Simulation summary

With r2SCAN+rVV10, we obtain for the reaction O-H* + ZnEt2 → O-ZnEt* + C2H6 (ZnEt2 = diethylzinc) at a full inhibitor layer of (dimethylamino)trimethylsilane (bound by SiMe3(NMe2) + H* → SiC3H9* + C2H7N; 2.5 per nm²), less one molecule per cell, on amorphous HfO2 with 6.7×10¹⁴ OH/cm² (1.19 nm² surface unit cell) (remark: one patch of a glass that a learned potential made) a reacting H-C distance at the transition state of 1.43 angstrom, a reacting Zn-O distance at the transition state of 2.79 angstrom, a reacting O-H distance at the transition state of 1.23 angstrom and a reacting Zn-C distance at the transition state of 2.12 angstrom.